DFT results

crystal  system  method  remark  result
Ir(111)/Pca2_1-Hf0.5Zr0.5O2(111)/Ir(111) junction in short circuit  6 cation planes thick, ordered alloy, fcc Ir strained to fit the film, abrupt single-domain model, polarization counted from cubic fluorite, with 1/2 O added for each outermost cation at its top interface, polarized away from the top interface, at the interface that the polarization points away from  r2SCAN+rVV10  not checked against measurements  distance from the film's outermost cations to the electrode's first plane 3.41 Å; buckling of the electrode's first plane 0.17 Å; Bader charge of the nearer half of the electrode 4.20 e/nm²; mean Bader charge of the film's outermost O -1.13 e; greatest height of the film's O beyond its outermost cations 2.22 Å
zero-bias MIM junction of FE ZrO2(001) (Pca2_1) with Mo(110) on both sides  8 cation planes thick, bcc Mo strained to fit the film, abrupt single-domain model, polarization counted from cubic fluorite, with 1/2 H added for each outermost cation at its top interface, polarized away from the top interface, at the interface that the polarization points toward  r2SCAN+rVV10  not checked against measurements; the film reconstructed here  distance from the film's outermost cations to the electrode's first plane 2.57 Å; buckling of the electrode's first plane 0.33 Å; Bader charge of the nearer half of the electrode 0.43 e/nm²; mean Bader charge of the film's outermost O -1.26 e; greatest height of the film's O beyond its outermost cations 1.13 Å
a shorted capacitor of polar (Pca21) Hf0.5Zr0.5O2 (001) between N-ended TiN(111) electrodes  8 cation planes thick, ordered alloy, rock-salt TiN strained to fit the film, abrupt single-domain model, polarization counted from cubic fluorite, with 1/2 O added and 1/2 H added for each outermost cation at its top interface, polarized toward the top interface, at the interface that the polarization points away from  r2SCAN+rVV10  not checked against measurements; an electrode reconstructed  distance from the film's outermost cations to the electrode's first plane 3.60 Å; buckling of the electrode's first plane 0.23 Å; Bader charge of the nearer half of the electrode 2.21 e/nm²; mean Bader charge of the film's outermost O -1.29 e; greatest height of the film's O beyond its outermost cations 1.31 Å
short-circuited TiN(111)/ZrO2(001)/TiN(111) capacitor with a polar Pca2_1 film and Ti-terminated electrodes  8 cation planes thick, rock-salt TiN strained to fit the film, abrupt single-domain model, polarization counted from cubic fluorite, with 1/2 H added for each outermost cation at its top interface, polarized away from the top interface, at the interface that the polarization points away from  r2SCAN+rVV10  not checked against measurements  distance from the film's outermost cations to the electrode's first plane 2.78 Å; buckling of the electrode's first plane 0.16 Å; Bader charge of the nearer half of the electrode 7.87 e/nm²; mean Bader charge of the film's outermost H -0.75 e; mean Bader charge of the film's outermost O -1.41 e; greatest height of the film's H beyond its outermost cations 1.76 Å
(0001)-oriented wurtzite-type Zn0.67Mg0.33O between B-terminated ZrB2(0001) electrodes at zero bias  8 cation planes thick, ordered alloy with zigzag chains of the rarer cation, AlB2-type ZrB2 strained to fit the film, abrupt single-domain model, at the interface that the polarization points away from  r2SCAN+rVV10  not checked against measurements  distance from the film's outermost cations to the electrode's first plane 2.41 Å; buckling of the electrode's first plane 0.43 Å; Bader charge of the nearer half of the electrode 5.05 e/nm²; mean Bader charge of the film's outermost O -1.49 e; greatest height of the film's O beyond its outermost cations 0.65 Å